First-principles data

MACE-MPA-0 (machine-learned potential) gives CoNiIn2 (P4/mmm) an enthalpy of formation of 0.01 eV per atom.